Simulation summary

WC predicts that orthorhombic Au3In5Sb [Imm2] has a density of states N(E) averaged over approximately EF ± 0.2 eV of 0.329 states/eV per atom.